First-principles data

The 13 O atoms (those within 4 Å of the defect) at an O vacancy (charge 0; the missing O was bonded to 2 In and 1 Ga; nearest metals Ga at 1.2 Å, In at 1.8 Å, In at 2.6 Å, Ga at 3.3 Å and Zn at 3.6 Å) in amorphous InGaZnO4 of low density (5.53 g/cm³) was studied in r2SCAN meta-GGA (remark: not checked against measurements; a learned potential made the glass), where its mean initial-state chemical shift in O 1s binding energy with respect to the same sites in the defect-free host equals -0.15 eV.